Simulation summary

Task: estimate the rigid-ion Morse (force field) result for triclinic CaGe2O5 ((001) plane strained biaxially by -2.25%) (remark: doubtful).
Answer: energy relative to the unstrained cell 10.05 meV/atom and mean in-plane stress, positive in tension -6.311 GPa

Task: estimate the TASK result for UO2H2 in R-3m.
Answer: mean electron effective mass 3.51 electron masses

Q: What does DD-RSH-CAM give for monoclinic C8H20Cl4Se2Sn in P2_1/c, No. 14 (under an applied pressure of 0.5 GPa)?
A: The theoretical band gap is 5.39 eV.

Q: What does r²SCAN give for tetragonal Ta2W3TiC6 in P4mm, No. 99?
A: The lattice constant a is 3.105 Å, the lattice constant c is 13.21 Å, the density is 13.47 g/cm³ and the mean distance to the nearest neighbour is 2.171 Å.